First-principles data

DFT (LDA) gives a (110) surface slab of CoGaGe (film thickness ~10 Å, plane indexed on the ordered lattice) a DOS near EF (about ±0.2 eV) of 0.679 states/eV per atom.